r²SCAN+D3(BJ) run on hexagonal NbMoSe4 (P-6m2), Se-site Bi (Bi_Se) (next to 3 Mo), 25% Bi finished: lattice parameter along the a axis = 3.382 Å, lattice parameter c = 13.45 Å, average distance from the dopant site to its 3 nearest neighbors = 2.970 Å, lattice volume change on a per-atom basis = 4.624 %
RPBE run on cubic plumbous chloride (110) (Fm-3m), 9.8 Å film finished: computed minimum direct band gap = 3.826 eV [measured: bulk PbCl2 (orthorhombic, Pnma): band gap 4.88 eV (298 K)]
r2SCAN run on tetragonal Ba2SrTi3O9 (P4mm), neutral vacant Ti site (Va_Ti) (site 1 of 3), 30-atom cell finished: total spin magnetic moment of the cell = 4 μB, highest spin moment of any atom = 0.504 μB
r2SCAN run on SnSi3GeC5 (C2221) finished: electron effective mass = 0.36 m0
PBEsol run on tetragonal InGaTe2 (P4/mmm), neutral vacant In site (Va_In), 32-atom cell finished: DOS within ~0.4 eV of E_F = 0.399 states/eV per atom
r2SCAN run on monoclinic MgCd4HgS6 (Cm) finished: m_h* (harmonic average over directions) = 0.447 m0
PBEsol run on cubic AlIn3As4 (P-43m), Al-site Cd (Cd_Al), 1 in 4 (remark: doubtful: it includes the strain energy of another functional's geometry) finished: energy of substitution = 1.2 eV
AM05 run on Y2Sc2InN5 (R-3m), Se substituting for N (next to 6 Sc), 6.67% Se finished: computed maximum gap around the Fermi energy = 0.588 eV, computed energy gap between occupied and unoccupied states = 0.000 eV